Simulation summary

Crystal & Symmetry & Case & Method & Average lattice thermal conductivity at 300 K from the Boltzmann transport equation with a machine-learned potential [W m-1 K-1] & BTE-calculated κ_latt in the direction of easiest heat flow at 300 K (ML interatomic potential) [W m-1 K-1] & Lowest directional lattice thermal conductivity at 300 K from the Boltzmann transport equation with a machine-learning interatomic potential [W m-1 K-1] & κL,max/κL,min at 300 K (MLIP, BTE) & κL,avg (300 K, isotopically pure, BTE, MLIP) [W m-1 K-1] & MLIP-BTE average phonon linewidth normalized by frequency at 300 K [%] \\
\hline
CuNaO2 & C2/m & temperature: 300 & Boltzmann equation in PET-MAD, on a structure that the potential relaxed and DFT didn't & 16.81 & 34.92 & 5.81 & 6.00 & 16.94 & 2.05 \\
NaAuO2 & C2/m & temperature: 300 & Boltzmann equation in PET-MAD, on a structure that the potential relaxed and DFT didn't & 15.55 & 37.76 & 3.16 & 11.95 & 15.56 & 2.83 \\
zinc-blende MgSe & F-43m & temperature: 300, grain: 20 & Boltzmann equation in PET-MAD, on a structure that the potential relaxed and DFT didn't & 24.75 & 24.75 & 24.75 & 1.00 & 27.62 & 0.67 \\
CsRb2GaOS2 & P21/c & temperature: 300 & Boltzmann equation in PET-MAD, on a structure that the potential relaxed and DFT didn't & 0.50 & 0.56 & 0.43 & 1.32 & 0.50 & 5.24 \\